Calculated properties

1. W atom at the [11̄00]-axis symmetric tilt grain boundary on the (112̄1) plane of hcp Ru, lowest-energy site, one solute atom per 0.84 nm²: DFT (r2SCAN) shortest W–Ru interatomic distance involving the solute 2.57 Å, Q_Bader(W solute) 0.91 e, site volume of the W solute from Voronoi tessellation 13.9 Å^3